| Formula | Space group | Theory | Volumetric mass density [g/cm³] | Energy relative to competing phases [meV per atom] | Cohesive energy (E_coh) [eV atom⁻¹] | Total DOS at the Fermi energy [per eV per atom] |
|---|---|---|---|---|---|---|
| Fe2MoAl | Fm-3m | r2SCAN | 7.51 | 99 | 4.75 | 0.54 |